Simulation summary

According to r²SCAN+U, BiCoSbO6 [P42nm] has a net moment of 0.00 μB/atom.
At the r²SCAN+U level, barium iron oxide (Ba3FeO5) [Pnma] shows a net moment of 0.00 μB/atom.
According to DFT-r2SCAN, ScCoGe [Pnma] has a net moment of 0.00 μB/atom.
According to r²SCAN+rVV10, PuIF [P4/nmm] has a net moment of 0.00 μB/atom.
According to r²SCAN+rVV10, barium strontium zinc germanide (BaSr2Zn2Ge2) [R-3m] has a net moment of 0.04 μB/atom.
At the DFT-r2SCAN level, CaCo2Zn [R3m] shows a net moment of 0.66 μB/atom.
At the r²SCAN+rVV10 level, Rb3Ag2PuCl9 [C2/m] shows a net moment of 0.00 μB/atom.
At the DFT-r2SCAN level, intermetallic Zr6SnBi [Pm-3] shows a net moment of 0.04 μB/atom.